As$_2$Ga$_2$InN in P3m1 by PET-OMAD-S (machine-learned potential) -> volume per atom 20.3 Å3/atom